Calculated properties

When a C atom (bonded to 3 H and O) of intact adsorbed MeOH on α-quartz SiO2(0001) with 9.7 F per nm² (coverage 0.70 per nm²) is calculated with r2SCAN+rVV10, the carbon–hydrogen bond length is 1.09 Å, the carbon–oxygen bond length is 1.44 Å and the height h above the top non-H atom of the adsorbate-free slab is 1.6 Å.